Within DFT (r2SCAN), CuSc<sub>2</sub>Ti<sub>6</sub>N<sub>7</sub> [P4<sub>3</sub>32, no. 212] is found to have a volume of 10.5 Å³ per atom.